Computed values

Task: estimate the DFT (r2SCAN) result for an O atom (bonded to 3 In; to 4 In without the defect; 2.44 Å from the defect) at interstitial H (charge -1; as a hydroxyl; nearest metals In at 2.4 Å, In at 2.5 Å, In at 2.6 Å, Zn at 2.6 Å and In at 2.9 Å) in amorphous In-Zn oxide (In:Zn = 2:1) (remark: such values missed their lab check; a learned potential made the glass; the structure isn't a minimum in HSE06; it may ionize in a larger cell; metals trap two of the electrons, and in HSE06 such forms are almost never as stable as charge +1; includes a lasting rearrangement of the glass).
Answer: ¹⁷O quadrupolar coupling constant C_Q 4.69 MHz and ηQ 0.14